DFT results

Within DFT (r2SCAN), the (100) surface of Cd2HgTe3 (space group Cmc21) (13.8 Å film) is found to have an IP of 5.4 eV.
The (010) surface of Sr2CaP4 (space group Fdd2) (12.8 Å film) was studied in TASK, where its IP equals 3.1 eV.
The (100) surface of Cs2HfCl4Br2 (space group C2/m) (19.1 Å film) was studied in DFT (r2SCAN), where its IP equals 6.3 eV.
The (010) surface of orthorhombic Bi1 Fr1 Na2 (space group Pmmn, No. 59) (thickness t = 7.6 Å) was studied in DFT (r2SCAN), where its IP equals 2.8 eV.